Calculated properties

| compound | space group | theory | computed band gap [eV] |
|---|---|---|---|
| Ba6Se3TeS2 | No. 12 | HSE06 | 2.70 |